First-principles data

Calculations on MgZn2O3 in I-4m2 (+1% biaxial strain in the (100) plane) with PET-MAD-S 1.6 (machine-learned potential) yield a cell volume per atom of 12 Å3/atom. With GGA-PBEsol, we obtain for zinc silicon nitride (ZnSiN2) in #156 (at 4.5 GPa) a reciprocal of the direction-averaged inverse hole effective mass of 0.658 mₑ.